With r²SCAN, we obtain for the (001) face of ScAu8Ga2 (C2/m, monoclinic) (d_slab = 13.0 Å) (remark: doubtful: it includes the strain energy of another functional's geometry) a surface formation energy of 0.79 J m⁻².
With HSE, we obtain for Ca2MgCu3Sn4 (C222, orthorhombic) a DOS within ~0.4 eV of E_F of 0.317 states/eV per atom.
With HSE, we obtain for Cd2Zn3S3Se2 (R3m, rhombohedral) (remark: doubtful: it includes the strain energy of another functional's geometry) a formation energy per atom of -0.81 eV atom⁻¹.
Calculations on a V(As)^0 center in Fr3Cu3As2 (R-3m, rhombohedral) (32-atom simulation cell) with DD-r2SCANH yield a theoretical width of the largest electronic gap close to E_F of 1.132 eV, a theoretical electronic gap between occupied and empty levels of 0.853 eV, a net spin magnetization integrated over the cell of 1 μ_B and a largest local magnetic moment (spin contribution) of 0.037 μ_B.